crystal & symmetry & functional & formation energy [eV/atom] \\
\hline
CsNa4AuSn4 & I-4, #82 & r2SCAN meta-GGA & -0.25 \\
wolframite InNbO4 & - & HSE06 hybrid DFT & -2.33 \\
Cs2MgSe2 & Ibam, #72 & HSEsol & -1.41 \\
Cs2CaBrCl3 & Cmcm, #63 & HSEsol & -2.32 \\